Computed values

| formula | symmetry | case | method | remark | result |
|---|---|---|---|---|---|
| Rh5VNb4 | P4/mmm | biaxial ε_∥ = -0.75%, (001) plane | DFT-PBEsol | doubtful | total energy per atom referenced to zero strain 2.095 meV per atom |
| Hg2ZnSb2 | P3m1 | +1% biaxial strain in the (0001) plane, other dimensions held | PET-OMAD-S (machine-learned potential) | - | total energy per atom referenced to zero strain 1.602 meV per atom; average in-plane stress (tensile positive) 1.004 GPa |
| C8H9NSe | P-1 | biaxial ε_∥ = +0.75%, (001) plane | PET-OMat-S+D3(BJ) (machine-learned potential) | doubtful: the cell isn't fully relaxed | total energy per atom referenced to zero strain 0.054 meV per atom; average in-plane stress (tensile positive) 0.066 GPa |
| Sn3TiSSe7 | P3m1 | biaxial ε_∥ = +0.75%, (0001) plane | r²SCAN+D3(BJ) | - | total energy per atom referenced to zero strain 1.195 meV per atom; average in-plane stress (tensile positive) 1.016 GPa |
| SnSi3O8 | C2 | +3% biaxial strain in the (001) plane | rigid-ion Morse (force field) | doubtful: the cell's symmetry or starting geometry may have kept it from a lower structure | total energy per atom referenced to zero strain 2.389 meV per atom |
| Pb5SnZnSe7 | R3m | -1% uniaxial strain along [0001] | GFN1-xTB (tight binding) | - | total energy per atom referenced to zero strain 0.288 meV per atom; applied uniaxial stress (σ > 0 for tension) -0.359 GPa |
| β-HgS | F-43m | +1.5% biaxial strain in the (001) plane | MS1 | - | total energy per atom referenced to zero strain 1.416 meV per atom; average in-plane stress (tensile positive) 0.635 GPa |
| NiRu5W2 | Amm2 | biaxial ε_∥ = +2%, (001) plane | DFT (r2SCAN) | doubtful | total energy per atom referenced to zero strain 19.72 meV per atom |
| Cu2CoSnS4 (copper cobalt tin sulfide) | Fmm2 | uniaxial strain ∥ [010]: -3% | MACE-MPA-0 (machine-learned potential) | - | total energy per atom referenced to zero strain 3.668 meV per atom; applied uniaxial stress (σ > 0 for tension) -1.938 GPa |
| α-SnWO4 | - | under +1.2% shear between [010] and [001] | hybrid DFT (HSE06) | - | total energy per atom referenced to zero strain 0.401 meV per atom; σ_shear 0.774 GPa |
| PtIr7 | Fmm2 | uniaxial strain ∥ [001]: -3% | PET-OMAD-S (machine-learned potential) | - | total energy per atom referenced to zero strain 22.90 meV per atom; applied uniaxial stress (σ > 0 for tension) -17.82 GPa |
| Hf2Zr2S5Se3 | Pm | +4.5% shear strain between [100] and [010] | PET-OMAD-S+D3(BJ) (machine-learned potential) | - | total energy per atom referenced to zero strain 6.735 meV per atom; σ_shear 2.272 GPa |
| Pb7SSe5Te | R3m | uniaxial strain ∥ [0001]: +3% | PET-OMat-S (machine-learned potential) | - | total energy per atom referenced to zero strain 3.199 meV per atom; applied uniaxial stress (σ > 0 for tension) 1.172 GPa |
| NiCu3PdSc | R3m | +1.5% equibiaxial strain in (0001), other strain components zero | PET-OMat-S (machine-learned potential) | - | total energy per atom referenced to zero strain 5.829 meV per atom; average in-plane stress (tensile positive) 4.426 GPa |
| AuCaSb | P6_3mc | biaxial ε_∥ = +1.6%, (10-10) plane | PET-OMat-S (machine-learned potential) | - | total energy per atom referenced to zero strain 2.740 meV per atom; average in-plane stress (tensile positive) 1.081 GPa |
| vacancy-ordered double perovskite cesium platinum iodide | - | biaxial ε_∥ = +1.5%, (111) plane | optB88-vdW | - | total energy per atom referenced to zero strain 2.203 meV per atom; average in-plane stress (tensile positive) 0.564 GPa |
| MgBe4SSe4 | R3m | +1% biaxial strain in the (10-10) plane | PET-OMAD-S (machine-learned potential) | - | total energy per atom referenced to zero strain 1.638 meV per atom; average in-plane stress (tensile positive) 1.450 GPa |
| Pb6SSe4Te | P3m1 | +1.2% biaxial strain in the (0001) plane | DFT (r2SCAN) | - | total energy per atom referenced to zero strain 1.902 meV per atom; average in-plane stress (tensile positive) 0.858 GPa |
| ordered Mg0.5Zn0.5S | P-4m2 | biaxial ε_∥ = +0.75%, (001) plane | SCAN | - | total energy per atom referenced to zero strain 0.602 meV per atom; average in-plane stress (tensile positive) 0.666 GPa |
| ordered HgSe0.75Te0.25 | R3m | biaxial ε_∥ = -2%, (0001) plane | CHGNet 0.3.0 (machine-learned potential) | - | total energy per atom referenced to zero strain 1.222 meV per atom; average in-plane stress (tensile positive) -0.236 GPa |
| NiAs-type scandium monotelluride | - | -1.5% equibiaxial strain in (10-10), other strain components zero | SevenNet-0 (machine-learned potential) | - | total energy per atom referenced to zero strain 5.735 meV per atom; average in-plane stress (tensile positive) -2.504 GPa |
| AuAgPt6 | P4/mmm | biaxial ε_∥ = +3%, (001) plane | EAM (force field) | - | total energy per atom referenced to zero strain 13.63 meV per atom; average in-plane stress (tensile positive) 4.218 GPa |
| Cu12AgNiGe2 | Imm2 | -3.6% equibiaxial strain in (001), other strain components zero | DFT (r2SCAN) | doubtful | total energy per atom referenced to zero strain 39.67 meV per atom |
| molybdenum trioxide-II | P2_1/m | uniaxial strain ∥ [100]: -3% | rev-vdW-DF2 | - | total energy per atom referenced to zero strain 6.426 meV per atom; applied uniaxial stress (σ > 0 for tension) -5.454 GPa |
| TeO3 | R-3c | +6.75% shear strain between [1-100] and [11-20] | DFT-PBEsol | - | total energy per atom referenced to zero strain 18.07 meV per atom; σ_shear 7.324 GPa |
| In4Y2O9 | Cm | biaxial ε_∥ = +2%, (001) plane | PET-MAD-S 1.6 (machine-learned potential) | - | total energy per atom referenced to zero strain 8.780 meV per atom; average in-plane stress (tensile positive) 5.326 GPa |
| ordered Zr0.5Ti1.5B | P-1 | biaxial ε_∥ = +0.75%, (100) plane | PET-MAD-S 1.6 (machine-learned potential) | - | total energy per atom referenced to zero strain 1.333 meV per atom; average in-plane stress (tensile positive) 2.010 GPa |
| Ti4CrN4 | I4/m | +3.6% biaxial strain in the (001) plane | DFT (r2SCAN) | doubtful | total energy per atom referenced to zero strain 25.12 meV per atom |
| NaS (sodium disulfide) | Cmce | under +1.5% shear between [100] and [010] | PET-OMAD-S (machine-learned potential) | doubtful: it relaxed to a cell whose proportions differ from the given one's by over 8% | total energy per atom referenced to zero strain 0.234 meV per atom; σ_shear 0.230 GPa |
| C10H12N2O8S2 | P-1 | +2% equibiaxial strain in (001), other strain components zero | PET-OMat-S+D3(BJ) (machine-learned potential) | - | total energy per atom referenced to zero strain 0.889 meV per atom; average in-plane stress (tensile positive) 0.607 GPa |
| Cu2SrO3 | Cmmm | uniaxial strain ∥ [001]: -3% | MACE-MPA-0 (machine-learned potential) | - | total energy per atom referenced to zero strain 3.673 meV per atom; applied uniaxial stress (σ > 0 for tension) -2.894 GPa |
| In2O3 | Pbcn | +1.2% shear strain between [001] and [010] | DFT-PBEsol | - | total energy per atom referenced to zero strain 0.336 meV per atom; σ_shear 0.713 GPa |